With r²SCAN+rVV10, we obtain for the reaction O-H* + RuCp2 → O-Ru(C5H5)* + CpH (RuCp2 = bis(cyclopentadienyl)ruthenium) at a full inhibitor layer of (dimethylamino)trimethylsilane (bound by SiMe3(NMe2) + H* → SiC3H9* + C2H7N; 2.8 per nm²) on a-SiO2 (4.1 OH/nm²) (cell footprint 1.45 nm²) (remark: one patch of a glass that a learned potential made; the slab has a lower form) a reacting H-C distance at the transition state of 1.31 Å, a reacting Ru-O distance at the transition state of 2.10 Å, a reacting O-H distance at the transition state of 1.30 Å, a reacting Ru-C distance at the transition state (shortest of 5) of 2.28 Å and a reacting Ru-C distance at the transition state (longest of 5) of 3.13 Å. With r²SCAN+rVV10, we obtain for the reaction N-H* + Ru(EtCp)2 → N-Ru(EtCp)* + EtCpH (Ru(EtCp)2 = bis(ethylcyclopentadienyl)ruthenium) at a full inhibitor layer of HCOOH (bound by HCOOH + NH2* → CHO2* + NH3; 4.3 per nm²), less one molecule per cell, on NH2/NH-terminated amorphous Si3N4 (4.3 NH2/nm², 4.3 NH/nm²) (cell footprint 1.16 nm²) (remark: an unconfirmed saddle; one patch of a glass that a learned potential made; the slab has a lower form) a reacting H-C distance at the transition state of 1.32 Å, a reacting Ru-N distance at the transition state of 2.19 Å, a reacting N-H distance at the transition state of 1.39 Å, a reacting Ru-C distance at the transition state (shortest of 5) of 2.24 Å and a reacting Ru-C distance at the transition state (longest of 5) of 3.19 Å.